Simulation summary

Task: estimate the r2SCAN with HSE06 band edges result for the Si_Mg defect in Ca4MgSi2N6 (Fddd, no. 70) (remark: further charges may be stable).
Answer: spectral width of the emission at T = 300 K (h⁺ capture, initial q = 0) 0.72 eV

Task: estimate the r2SCAN+rVV10 result for CmOI (P4/nmm, no. 129).
Answer: monolayer EA 3.11 eV, layer thickness z_max − z_min from atomic coordinates 6.07 Å, layer strain upon isolation from the bulk 0.0 %, bulk interlayer spacing 9.19 Å and minimum interlayer atom–atom distance 4.24 Å

Q: What does HSE06 give for the Mg_Al-V_Al associate in theta-Al2O3 (C2/m, no. 12) (remark: Mg_Al–v_Al(-4) may not be converged; Mg_Al–v_Al can rearrange into a lower defect)?
A: The total magnetic moment in charge state -4 is 0 μB.

Task: estimate the HSE06 result for interstitial O in Bi2Si2O7 (C2/m).
Answer: transition level ε(+/0) measured from the VBM 0.14 eV, transition level ε(+/0) measured down from the CBM 3.34 eV, transition level ε(0/2-) measured from the VBM 1.36 eV and transition level ε(0/2-) measured down from the CBM 2.12 eV

Task: estimate the r²SCAN result for a (100) slab of Nb4NiP (P4/mcc, no. 124) (Nb termination above Nb and Ni).
Answer: workfunction 3.62 eV

Q: What does DD-RSH-CAM give for the As_S defect in sphalerite (ZnS)?
A: The E_ZPL (electron capture, initial charge 0) is 2.50 eV, the Franck–Condon relaxation energy on electron trapping by the 0 charge state is 0.57 eV, the average phonon energy ⟨ħω⟩ for electron trapping at a defect of charge 0 is 29 meV, the lower bound to the Huang-Rhys S factor for electron capture at a centre in charge state 0 is 19.8, the classical electron capture barrier for charge state 0 is 1.62 eV and the luminescence peak if a centre of charge 0 captures an electron radiatively is 1.93 eV.

Q: What does r²SCAN give for the Al_Ge-Al_Ge associate in quartz-type GeO2?
A: The transition level ε(-/2-) measured from the VBM is 2.22 eV.

Task: estimate the r2SCAN with HSE06 band edges result for C on N's site in BaSi2O2N2 (Pbcn) (in the growth that favours it most).
Answer: midgap formation energy 2.15 eV

Task: estimate the r2SCAN+rVV10 with HSE06 band edges result for the Sb_Ge defect in GeSe2 (Fdd2, no. 43) (16b position, fractional coordinates 0.12, 0.14, -0.02).
Answer: transition level ε(+/0) measured from the VBM 1.21 eV, transition level ε(+/0) measured down from the CBM 1.27 eV, transition level ε(0/-) measured from the VBM 1.46 eV and transition level ε(0/-) measured down from the CBM 1.02 eV

Task: estimate the HSE06 result for the Dy_Hg defect in ordered Hg0.5Cd0.5O (C2/m, no. 12) (remark: The perfect crystal gains by a distortion that a defect or a carrier set off in the larger supercell, so it is probably unstable at 0 K, and these numbers are for the undistorted form; 4f levels left out).
Answer: transition level ε(+/0) measured from the VBM 1.91 eV and transition level ε(+/0) measured down from the CBM 0.07 eV

Task: estimate the r²SCAN result for a (011) slab of KClO3 (Pnma, no. 62) (O termination above O and Cl).
Answer: surface energy σ 0.20 J/m^2

Q: What does r²SCAN give for a (10-11) slab of Ti2GaC MAX phase (a half layer of C termination above Ga)?
A: The surface energy σ is 2.28 J/m^2.

Q: What does HSE06 give for a (10-12) slab of MoN2 (P63/mmc, no. 194) (MoN2 termination above MoN2, from the bulk band edges)?
A: The electron affinity (EA) is 3.64 eV.

Task: estimate the HSE06 result for interstitial Rb in RbDyS2 (R-3m) (remark: 4f levels left out).
Answer: transition level ε(+/0) measured from the VBM 3.13 eV and transition level ε(+/0) measured down from the CBM 0.06 eV

Task: estimate the r²SCAN result for the (111) surface of Cr2GeS4 (Fd-3m) (ending in half a plane of Cr over Ge).
Answer: local moment on the chromium atoms nearest the surface 3.32 μB

Q: What does r²SCAN give for a (001) slab of NbRu (P4/mmm, no. 123) (a half layer of Ru termination above Nb)?
A: The displacement of surface ruthenium atoms away from the middle of the slab is -0.32 Å.